DFT results

rutile magnesium difluoride (#136), Ag in an interstitial position (Ag_i) by DD-RSH-CAM (remark: a lower state may be missing; the guest may have taken a host atom's site; this method missed its lab check on levels) => zero-phonon energy for electron capture at a centre of charge +2 8.99 eV, Franck–Condon shift for electron capture at charge +2 2.17 eV, ⟨ħω⟩ (e⁻ capture, initial q = +2) 61 meV, HR factor S, lower limit (e⁻ capture, charge state +2) 35.4, classical nonradiative multiphonon (NMP) barrier for electron capture in charge state +2 5.37 eV, luminescence peak if a centre of charge +2 captures an electron radiatively 6.82 eV
amorphous In-Ga-Zn oxide (In:Ga:Zn = 4:1:1), nearest metal to an H on metal at an O vacancy holding one H (charge -1; with two electrons trapped on metals) by HSE06 ΔSCF on r2SCAN geometries (remark: not checked against measurements; a learned potential made the glass; most sites may ionize in a larger cell; some sites aren't minima in HSE06; some sites include a lasting rearrangement of the glass; most sites are probably less stable than at charge +1) => 1σ width of the In 3d core-level shift (CLS) distribution for the 13 sites where that species is In 0.17 eV
dissociation of adsorbed SiH4 into adsorbed SiH3 and H on CH2CHCH2-precovered Co/Si-terminated CoSi(100) (3.4 CH2CHCH2/nm²), 1.17 nm² surface supercell by harmonic transition-state theory on optB88-vdW//rev-vdW-DF2 (remark: the same calculation in rev-vdW-DF2 missed its lab check on clean surfaces' barriers; the layer rearranges into a higher form than its reference, and a lower one may exist) => log10 of the reverse reaction rate per site in s⁻¹ at unit coverages and 300 °C 11.4, common logarithm of the reaction probability per surface collision from the gas phase at 300 °C, layer blocking not included 0.0
elemental silicon-I, C–Sb complex (C_i–Sb_Si), lowest-energy structure taken separately for each charge by r²SCAN => defect relaxation volume for q = 0 18.9 Å3, minimum dE_f/dε over defect orientations for biaxial tensile strain in the (001) plane, charge state 0 -237 meV/%, upper bound over defect orientations of the formation energy change per unit tensile biaxial strain in the (001) plane, defect charge 0 40 meV/%, strain derivative of the defect formation energy for uniaxial stress along [110] (tensile strain positive), charge state 0, minimum over defect orientations -121 meV/%, strain derivative of the defect formation energy for uniaxial stress along [110] (tensile strain positive), charge state 0, maximum over defect orientations 56 meV/%